First-principles data

Q: What does r²SCAN shifted to the HSE06 gap give for Ba3Ir2NaO9 (P63/mmc)?
A: The real refractive index (589 nm) is 2.21.

Task: estimate the r²SCAN+rVV10 result for the 193Ir Mössbauer spectrum of BiBr6Ir (C2).
Answer: ΔE_Q(Ir) 0.39 mm/s, main component V_zz of the EFG tensor at Ir 2.17 ×10²¹ V/m² and asymmetry parameter of the electric field gradient at Ir 0.99

Task: estimate the r2SCAN result for Ga5IrSc3 (Amm2).
Answer: main component V_zz of the EFG tensor at Ir 3.48 ×10²¹ V/m², asymmetry parameter of the electric field gradient at Ir 0.05, Ir quadrupolar coupling magnitude 68.7 MHz and highest Ir NQR frequency 34.4 MHz

Q: What does r2SCAN give for the 197Au Mössbauer spectrum of Au2Ba3 (R-3c)?
A: The ΔE_Q(Au) is 0.12 mm/s, the main component V_zz of the EFG tensor at Au is 1.11 ×10²¹ V/m² and the asymmetry parameter of the electric field gradient at Au is 0.00.